DFT results

* c-[CCH₂CHCHCCHCHCH]* + O* → c-[CCHCHCHCCHCHCH]* + OH* on Rh(100): optB88-vdW//rev-vdW-DF2 (remark: not checked against measurements) reaction energy (each species adsorbed separately) -0.14 eV
* the reaction Al(Me-amd)(CH3)* → Al(Me-amd)* + CH3* on Al/Cu-terminated θ-CuAl2(101), Me-amd: N,N'-dimethylacetamidinate: r2SCAN+rVV10//rev-vdW-DF2 (remark: this method puts whole depositions too far uphill) reaction energy (each species adsorbed separately) 0.04 eV
* reaction Al(acac)I2* → Al(acac)I* + I* on Al-terminated Ni2Al3(10-11), acac: acetylacetonate: r2SCAN+rVV10//rev-vdW-DF2 (remark: this method puts whole depositions too far uphill) reaction energy (each species adsorbed separately) -0.64 eV
* dissociation of adsorbed Si₃H₈ into adsorbed SiH₃SiH₂SiH₂ and H on the Cl-covered, Si-terminated CoSi₂(111) surface (9.0 Cl nm⁻²), 1.12 nm² cell: r2SCAN+rVV10//rev-vdW-DF2 (remark: not checked against measurements; the surface itself rearranges; the layer rearranges into a higher form than its reference, and a lower one may exist; may include a further rebuilding of the surface) reaction energy (each species adsorbed separately) 0.44 eV
* hydroxylated (101) surface of α-cristobalite SiO₂, 4.9 OH nm⁻², all single silanols, reaction O-Mn(EtCp)* + NH3 → O-Mn(NH2)* + EtCpH (co-reactant's ligand exchange; following O-H* + Mn(EtCp)2 → O-Mn(EtCp)* + EtCpH; the grafted Mn is bonded to one O and one OH of the surface), 1.63 nm² cell: HSE06-D3(BJ)//r2SCAN+rVV10 (remark: not checked against measurements; other bonds change too) reaction energy (from the separated reactants to the separated products) -0.08 eV, reaction energy (from the separated reactants to the adsorbed products, before desorption) -0.99 eV, desorption energy of the gaseous product 0.91 eV
* reaction MoO2(acac)2* → MoO(acac)2* + O* on Mo(321), acac: acetylacetonate: rev-vdW-DF2 (remark: this method puts whole depositions too far uphill) reaction energy (each species adsorbed separately) -1.41 eV
* splitting of surface-bound H₂O₂ into surface-bound OOH and one hydrogen adatom on iridium (111) precovered with methylcyclopentadienyl at an areal density of 1.9 nm⁻², 1.61 nm² cell: r2SCAN+rVV10//rev-vdW-DF2 (remark: not checked against measurements; an adsorbed state may be short-lived) reaction energy (each species adsorbed separately) -0.33 eV
* Al(N(CH₃)₂)I_ads → AlI_ads + N(CH₃)₂_ads on Al-terminated D023-ZrAl₃(110): optB88-vdW//rev-vdW-DF2 (remark: this method puts whole depositions too far uphill) reaction energy (each species adsorbed separately) 0.19 eV
* H-terminated Ge(111) (one H per surface Ge atom), etch step (*Ge)3GeH + I(g) → (*Ge)3Ge• + HI(g) (I• taking H), 1.25 nm² cell: HSE06-D3(BJ)//r2SCAN+rVV10 (remark: not checked against measurements; without the halogen atom's spin-orbit coupling) reaction energy (from the separated reactants to the separated products) -0.25 eV
* adsorbed AlI₃ → adsorbed AlI₂ + adsorbed I on η2-CuAl(001) with Al/Cu termination, lattice axes labelled so that b < c < a: optB88-vdW//rev-vdW-DF2 (remark: this method puts whole depositions too far uphill) reaction energy (each species adsorbed separately) -0.06 eV